Calculated properties

NbMoAs2 (P21/m)
functional: r2SCAN
bulk modulus: 159 GPa

Mg3MnO4 (R-3m)
functional: r2SCAN
gain of a spin spiral over the lowest collinear order: 2.2 meV per magnetic atom
twist of the spin spiral: 400 ° per nm
period of the spin spiral: 9 Å
angle from collinear of the spiral's nearest spins that turn: 60 °

Ni2Pd3 (P-3m1), double counting: fixed, bands: r2scan, kelvin: 300
functional: r²SCAN+DMFT at 300 K with a fixed double counting
magnetic ions' share of the states at the poorer edge of the gap by DMFT, taken as 0 if there is no gap or a wide band sets it: 0.00 %

SrAlO2F (Pnma)
functional: r2SCAN
volume: 13.9 Å³/atom

CoFeVO5 (C2/c)
functional: r²SCAN+U
net moment: 0.00 μB/atom

YCoO3 (Cc)
functional: HSE06
calculated band gap: 2.38 eV

FeRhAl2 (Pmmn)
functional: r2SCAN
remark: the magnetic order is undecided
largest atomic moment: 2.62 μB
magnetisation: 0.53 T
size of the spin polarisation at Fermi level: 14 %
lead of parallel spins over the best other order: 3 meV per magnetic atom

TaMo2N3 (C2/m)
functional: r2SCAN
density: 10.09 g/cm³
cohesive energy: 6.24 eV/atom
states at Fermi level: 0.335 per eV per atom